First-principles data

bare Co(0001), surface Co atom (bonded to H and 9 Co; level with the adsorbate-free surface's top heavy atom; one of 2 alike) beside the adsorbed product of the step OH* → O* + H* (earlier: OH is adsorbed alone), coverage 1.19 per nm² by RPBE ΔSCF on r²SCAN+rVV10 geometries (remark: the product may have lower forms; about the mean of a spin-split line) => XPS chemical shift of Co 2p3/2 from the substrate component -0.17 eV